Simulation summary

[r²SCAN+rVV10] CrP2Se6 (R3), (0001)-plane biaxial strain: +1.5%: net moment = 0.22 μB/atom
[PBEsol] Zr2MnFeIr2Al2 (P-4m2): net moment = 0.11 μB/atom
[r2SCAN] FePd2Rh (P4/mmm), up-up-down spin configuration: net moment = 0.43 μB/atom
[LDA+SOC] manganese disulphide (P6_3mc), (0001)-plane biaxial strain: -3.6%: net moment = 0.79 μB/atom
[HSE06] MnNi2RhSe8 (C2/m) (remark: not the ground state): net moment = 0.23 μB/atom
[HSE06] CrGeMn2S6 (R3), uniaxially strained by +3% along [0001]: net moment = 1.03 μB/atom
[r2SCAN] FeMn2Pd2Pt (P4mm), uniaxially strained by -1.5% along [110] (remark: not the ground state): net moment = 2.11 μB/atom
[r2SCAN] Ag2CrPd9 (P4/mmm), ↑↓↑↓ spin stacking of (110) planes (remark: doubtful): net moment = 0.00 μB/atom
[MS1] F3GaV (Pm-3m), (001)-plane biaxial strain: +2%: net moment = 0.00 μB/atom
[LDA] Au5Co (Cmmm), in the ferromagnetic phase: net moment = 0.27 μB/atom
[HSE06] BPt4U (P6/mmm): net moment = 0.35 μB/atom
[TM] CLaMn2Si2 (P4/mmm), ↑↓↑↓ spin stacking of (001) planes: net moment = 0.00 μB/atom
[PBEsol] CrRh12Zn3 (P4/mmm), keeping the CrPt12Zn3 lattice: net moment = 0.07 μB/atom
[LDA] TiMnAs (P-62m), spins up-up-down: net moment = 0.06 μB/atom
[r²SCAN+SOC] V2CrFe (Fm-3m), on the lattice of V2MoFe (remark: doubtful: the run may have ended in a false, metastable or unconverged electronic or spin state): net moment = 0.00 μB/atom
[vdW-DF-C09] CCrHfN (P3m1) (remark: not the ground state): net moment = 0.27 μB/atom
[r2SCAN] CoAg (R-3m): net moment = 0.94 μB/atom
[LDA (VWN)] AuCu3-type Sn3U (remark: not the ground state; doubtful): net moment = 0.26 μB/atom
[optB86b-vdW] MnSe4Si (C2/m): net moment = 0.47 μB/atom
[PBEsol] Hf8NiCo3 (P4/mmm) (remark: doubtful: two programs disagree under PBEsol): net moment = 0.10 μB/atom
[WC] NiVO4 (P2/c), at 4.5 GPa: net moment = 0.17 μB/atom
[PBEsol] Co6Ge4Ni (P3m1): net moment = 0.27 μB/atom
[TM] Cl6Cs2CuNi (P-3m1): net moment = 0.30 μB/atom
[BEEF-vdW] Nb4Mo2Co7 (R3m), +3.6% biaxial strain in the (0001) plane: net moment = 0.20 μB/atom